First-principles data

Compound & Symmetry & Case & Theory & Remark & Result & measured \\
\hline
monoclinic Ti$_{3}$Sr$_{2}$O$_{8}$ & C2/m, monoclinic & copper dopant on a strontium site & the study of a defect (r2SCAN, against HSE06's band edges) & - & defect's formation energy in mid-gap, under the growth that favours it 0.71 eV & - \\
monoclinic Lu$_{2}$Te$_{4}$O$_{11}$ & C2/c, monoclinic & - & DFT (r2SCAN) & - & magnetic moment 0.00 μB per atom & - \\
trigonal TaTiN & P$\bar{3}$m1, trigonal & - & DFT (r2SCAN) & - & volume 12.8 Å³ per atom & - \\
tetragonal BeMgTe$_{2}$ & I$\bar{4}$2d, tetragonal & - & an optimally tuned hybrid (PBE-based) & - & tuned share of exact exchange at short range 40.3 %; spread of the Wannier function that it's tuned on 2.99 Å² & - \\
orthorhombic IrTiBa$_{4}$O$_{8}$ & Cmmm, orthorhombic & - & hybrid DFT (HSE06) & - & calculated least direct gap 1.40 eV & - \\
tetragonal HgP$_{2}$ & P4$_{3}$2$_{1}$2, tetragonal & - & hybrid DFT (HSE06) & - & calculated least direct gap 1.92 eV; calculated band gap with spin-orbit coupling 1.82 eV; density 6.32 g/cm³ & - \\
monoclinic VFe$_{2}$Se$_{3}$ & P2$_{1}$/m, monoclinic & - & r2SCAN+rVV10 & - & density 5.47 g/cm³; energy above competing phases 43 meV/atom; cohesive energy 4.38 eV/atom & - \\
YZr2Sn & Cmcm & - & r2SCAN+rVV10 & - & magnetic moment 0.00 μB per atom & - \\
Sc4N2S3 & C2/m & - & the study of doping limits (r2SCAN, against HSE06's band edges) & - & n-type doping limit below the conduction-band bottom -0.51 eV; p-type doping limit above the valence-band top 1.09 eV; lower doping limit -0.51 eV & - \\
cubic Mg$_{26}$PbSe$_{27}$ & Fm$\bar{3}$m, cubic & - & B3LYP & - & magnetic moment 0.00 μB per atom & - \\
trigonal Bi$_{2}$SrO$_{6}$ & P$\bar{3}$1m, trigonal & - & hybrid DFT (HSE06) & - & calculated band gap 2.76 eV & optical gap 1.93 eV (diffuse reflectance) \\
brownmillerite In$_{2}$Sr$_{2}$O$_{5}$ & - & - & DD-r2SCANH with spin-orbit coupling & - & excess of the least direct gap over the band gap by DD-r2SCANH 0.00 eV & - \\
VBr3 & R-3 & - & optB88-vdW & - & density 4.50 g/cm³; energy above competing phases -37 meV/atom; states at Fermi level 1.22 per eV per atom & density 4.41 g/cm³ (X-ray density) \\
SrZnGe2 & Cmcm & (110) surface & DFT (r2SCAN) & - & work function 2.83 eV & - \\
Ba17PbCr12S36 & C2 & (11-1) surface & DFT (r2SCAN) & may be polar & surface energy 0.64 J/m² & - \\
hexagonal lithium borocarbide (LiBC) & P$\bar{6}$m2, hexagonal & no spin & DFT (r2SCAN) & - & density 2.15 g/cm³; cohesive energy 5.56 eV/atom; states at Fermi level 0.038 per eV per atom & - \\